DFT results

We ran DFT-r2SCAN on ZnBeTe2 (space group I-42d) and found that its volume is 25 Å³/atom.